At the DFT (LDA) level, GaAlAsSb(010) (Cm) (film 10.6 angstroms in thickness) (remark: doubtful) shows a density of states within about 0.2 eV of the Fermi level of 0.353 states/eV per atom.

At the DFT-r2SCAN level, Mg4Sc5Rh(110) (P4/mmm) (film 9.2 angstroms in thickness) shows a density of states within about 0.2 eV of the Fermi level of 1.067 states/eV per atom.

At the AM05 level, HfTiCu(110) (I4mm) (film 10.7 angstroms in thickness) shows a density of states within about 0.2 eV of the Fermi level of 1.108 states/eV per atom.

At the DFT-HSE06 level, WC-type HfS shows a density of states within about 0.2 eV of the Fermi level of 0.048 states/eV per atom.